Simulation summary

formula & symmetry & system & method & remark & energy of substitution [eV] \\
\hline
Pt₂Sn₃S₁₀ & C2/m, No. 12 & Br dopant on a S site (site 1 of 5), substituted fraction x = 1/30 & vdW-DF-cx & doubtful: it includes the strain energy of another functional's geometry & 0.05 \\
Hf2PtS6 & P-3m1 & I substituting for S (site 3 of 3), 1 in 24 & rVV10 & - & 0.96 \\
TiVMo6 & P4/mmm & Nb substituting for V, 1 in 4 & HSE06 hybrid DFT & doubtful: it includes the strain energy of another functional's geometry & 0.14 \\
HgCdRbCsSb₂ & P3m1, No. 156 & Zn dopant on a Hg site, substituted fraction x = 1/4 & r2SCAN meta-GGA & - & 0.02 \\
ordered Ga₀.₄Al₀.₆N & Imm2, No. 44 & Cd dopant on an Al site (site 2 of 2), substituted fraction x = 1/15 & optB86b-vdW & doubtful: it includes the strain energy of another functional's geometry & 5.99 \\
ordered Ba₀.₂Ca₀.₈Pd & P4/mmm, No. 123 & Pt dopant on a Pd site (13-fold site), substituted fraction x = 1/20 & MACE-MPA-0 (machine-learned potential) & - & -0.43 \\
ScHf2Co4Si4 & C2/m & Zr substituting for Hf, 1 in 6 & r2SCAN+SOC & doubtful: it includes the strain energy of another functional's geometry & 0.01 \\
Cu₄CaSi₃ & P4/mmm, No. 123 & Bi dopant on a Si site (5-fold site), substituted fraction x = 1/12 & r2SCAN meta-GGA & - & 0.65 \\
GeAs₂Te₄ & R3̄m, No. 166 & Rh dopant on a Te site (3-fold site), substituted fraction x = 1/16 & SOGGA & doubtful: it includes the strain energy of another functional's geometry & -0.04 \\
Hf₂Ge & I4/mcm, No. 140 & Mg dopant on a Hf site, substituted fraction x = 1/16 & HSE06 hybrid DFT & - & 1.99 \\
AlTi₃Mg₂S₈ & R3̄m, No. 166 & Ag dopant on a Mg site, substituted fraction x = 1/4 & r2SCAN meta-GGA & - & 2.14 \\
ZnGa3Al12 & P4/mmm & Cd substituting for Al (site 3 of 5), 1 in 24 & DFT (PBEsol) & - & 0.43 \\
CuNaKAs & P2₁/m, No. 11 & Cd dopant on a Cu site, substituted fraction x = 1/8 & AM05 & doubtful: it includes the strain energy of another functional's geometry & 0.56 \\
SnGaHf₄N₂ & P6̄m2, No. 187 & Zr dopant on a Hf site (site 2 of 2), substituted fraction x = 1/16 & optPBE-vdW & - & -0.13 \\
HfSnS3Se & P-1 & Br substituting for Se, 1 in 4 & vdW-DF2 & doubtful: it includes the strain energy of another functional's geometry & -0.12 \\
Zn₃Rh₄Sb & I4/mmm, No. 139 & Si dopant on a Sb site, substituted fraction x = 1/4 & DFT (PBEsol) & - & -1.20 \\